formula & space group & functional & result \\
\hline
Al12W & Im-3, no. 204 & PBEsol+SOC & electron–phonon mass-enhancement parameter λ 0.31; proportion of the total e-ph coupling strength λ carried by the three lowest-lying branches 14 %; superconducting critical temperature T_c 0.00 K; anisotropic superconducting transition temperature 0.00 K; phonon-enhanced Sommerfeld coefficient 12 mJ/(K² mol of formula units); density of states at the Fermi level for both spins 0.30 per eV per atom \\
CrPd2O6 & P-1, no. 2 & r2SCAN+rVV10 & formation energy relative to the convex hull 127 meV atom⁻¹; cohesive energy 4.26 eV per atom; D_calc 5.97 g/cm^3 \\
Pt2Si & I4/mmm, no. 139 & PBEsol+SOC & plasma frequency ω_p 6.7 eV; Fermi velocity v_F (rms) 0.99 ×10⁶ m/s; logarithmic average phonon frequency ω_log 12 meV; λ-weighted rms phonon frequency √⟨ω²⟩ 20 meV; EPC constant λ × second moment of the phonon energy ⟨ω²⟩ 110 meV²; energy below which phonons contribute 50% of the EPC constant λ 9.8 meV \\
IrAlYO6 & P-31c, no. 163 & hybrid DFT (HSE06) & clamped-ion dielectric permittivity ε(∞) 5.65; refraction index 2.38; birefringence 0.229; reflectance in the transparent region below the gap 0.166; high-frequency polarizability α_∞ 15.3 Å³ per formula unit \\
ZnCd2MgTe4 & I-4, no. 82 & r2SCAN+SOC & intrinsic a-axis conductivity normalised by the relaxation time τ at 900 K 0.00034 ×10¹⁸ per Ω m s; intrinsic c-axis conductivity per unit relaxation time (σ_c/τ) at T = 900 K 0.00033 ×10¹⁸ per Ω m s \\
SnCuHf & P63mc, no. 186 & PBEsol+SOC & plasma frequency ω_p 2.9 eV; Fermi velocity v_F (rms) 0.42 ×10⁶ m/s; density of states at the Fermi level for both spins 0.34 per eV per atom; electron–phonon mass-enhancement parameter λ 0.27; λ_tr 0.27; phonon energy at which the cumulative transport electron-phonon coupling reaches half its total 12 meV \\
Ge2OF4 & Cc, no. 9 & hybrid DFT (HSE06) & clamped-ion dielectric permittivity ε(∞) 2.33; refraction index 1.53; birefringence 0.040; reflectance in the transparent region below the gap 0.044; high-frequency polarizability α_∞ 8.39 Å³ per formula unit \\
BiHP4O12 & P-1 & hybrid DFT (HSE06) & clamped-ion dielectric permittivity ε(∞) 2.76; refraction index 1.66; birefringence 0.042; reflectance in the transparent region below the gap 0.062; high-frequency polarizability α_∞ 20.3 Å³ per formula unit \\